Simulation summary

TiZrBa2O6 in P4/mmm, #123, under an applied pressure of 8 GPa by rigid-ion Morse (force field) => volume 13 Å³ per atom